Calculated properties

ωB97X-D3(BJ) predicts that the gas-phase reaction Al(CH3CH(CH3)O)(CH3)2 + Si(NH2)(OSiH3)3 → Al(CH3)2(NH2) + Si(OSiH3)3(OCH(CH3)2) (second reactant: a molecular model of an amino group on oxide; surface modeled: silicon oxynitride) has a Al-O distance (reacting bond in the first reactant) of 1.70 Å, a Al-O Mayer bond order (reacting bond in the first reactant) of 1.14, a Hirshfeld charge on the Al in the first reactant of 0.61 e, a Si-N distance (reacting bond in the second reactant) of 1.70 Å, a Si-N Mayer bond order (reacting bond in the second reactant) of 1.31 and a Hirshfeld charge on the Si at the reaction site in the second reactant of 0.58 e. HISS gives low-density amorphous InGaZnO$_{4}$ (5.53 g/cm³) with one O atom replaced by Cl (O site whose first shell was In at 2.14, 2.18, 2.25 and 2.26 Å, electron chemical potential at the CBM, atomic chemical potentials set by ½Cl$_{2}$ and ½O$_{2}$) (remark: a learned potential made the glass; not checked against measurements; one site in one model) a formation energy (charge +1) of 1.16 eV. GGA-PBEsol gives H segregated at the Σ5 (210)[001] symmetric tilt grain boundary in fcc Rh (Γ = 1/0.81 atoms/nm²) (remark: only its sign in r2SCAN was checked against measurements) a Rice-Wang change in the work of separation per solute atom (negative if embrittling) (solute at its most stable site on either fracture surface) of -0.33 eV. transition-state theory on optB88-vdW//r²SCAN+rVV10 gives isopropoxodimethylaluminium adsorbed on a full inhibitor layer of aniline (bound by aniline → C6H6N* + ½ H2; 2.0 per nm²) on clean tungsten (110) surface (in-plane cell area 1.48 nm²) (remark: not checked against measurements; with estimated vibrations) a Arrhenius activation energy of molecular desorption (250 °C) of 1.46 eV, a log10 of the rate constant of molecular desorption in s⁻¹ (150 °C) of 2.5, a log10 of the rate constant of molecular desorption in s⁻¹ (250 °C) of 5.8 and a log10 of the rate constant of molecular desorption in s⁻¹ (350 °C) of 8.1. optB88-vdW//rev-vdW-DF2 predicts that AlBrCl3 adsorbed on Al-terminated Al3Ta(110) (remark: the same calculation in rev-vdW-DF2 missed its lab check) has a formation energy (against Al(s), HBr(g), HCl(g) and H2(g)) of -7.11 eV. B2GP-PLYP-D3(BJ)//ωB97X-D3(BJ) predicts that the gas-phase dissociation SnMe3(NC4H8) → SnMe2(NC4H8) + CH3 (ligand: pyrrolidino) (remark: not checked against measurements) has a bond dissociation energy at 0 K of 2.76 eV. r²SCAN+rVV10 gives polar orthorhombic (Pca21) HfO2 with Ti on 6.25% of the cation sites (clamped to the polar phase's (001) plane at -1% biaxial strain, in its own lowest orientation, one quasi-random Hf30Ti2O64 cell) (remark: not checked against measurements) an energy relative to the polar Pca21 film of 0.0 meV per formula unit. RPBE//rev-vdW-DF2 gives SiFN(CH$_{3}$)$_{2}$* dissociation to SiN(CH$_{3}$)$_{2}$* + F* on the NiSi(111) surface exposing both Ni and Si (remark: the surface itself rearranges) an activation barrier from the adsorbed reactant of 0.75 eV. rev-vdW-DF2//r²SCAN+rVV10 predicts that the reaction Ru(tmm)(CO)3 → Ru(tmm)(CO)2* + CO (Ru(tmm)(CO)3 = tricarbonyl(trimethylenemethane)ruthenium) at a full inhibitor layer of (dimethylamino)trimethylsilane (bound by SiMe3(NMe2) + H* → SiC3H9* + C2H7N; 2.7 per nm²) on amorphous Al$_{2}$O$_{3}$ with 7.2 OH per 100 Å² of surface (in-plane cell area 1.11 nm²) (remark: not checked against measurements; a higher saddle may lie on the way; from a constrained structure, not a true saddle; one patch of a glass that a learned potential made; the slab has a lower form) has a transition-state energy (relative to the separated reactants) of 2.87 eV, an activation barrier (from the adsorbed state) of 3.45 eV and a shift of the transition-state energy by the inhibitor (inhibited less uninhibited surface, each at its best site) of 2.00 eV. rev-vdW-DF2 on r²SCAN+rVV10 geometries gives one Li atom on free-standing graphene with a divacancy (remark: not checked against measurements) a barrier to pass through the sheet from where it lands of 1.43 eV. DD-RSH-CAM predicts that Cl replacing O in B-tantalum(V) oxide (4e Wyckoff site, 2 Ta neighbours, mean distance 1.91 Å) (remark: this method missed its lab check on levels) has a zero phonon line (hole capture at charge 0) of 5.14 eV, a relaxation energy (hole capture at charge 0) of 0.81 eV, a mean phonon energy (hole capture at charge 0) of 85 meV, a lower bound on the Huang Rhys factor (hole capture at charge 0) of 9.5, a classical barrier to nonradiative capture (hole capture at charge 0) of 5.82 eV and an emission peak if radiative (hole capture at charge 0) of 4.33 eV. r²SCAN+rVV10 gives atomic Cl on hydroxylated monoclinic ZrO$_{2}$($\bar{1}$11) bearing 4.5 bridging OH per square nanometre (θ = 0.75 nm⁻²) a shortest bond from adsorbate Cl to surface Zr of 2.61 Å and a shortest hydrogen bond (O-H···Cl, from the surface's H to the acceptor) of 2.26 Å.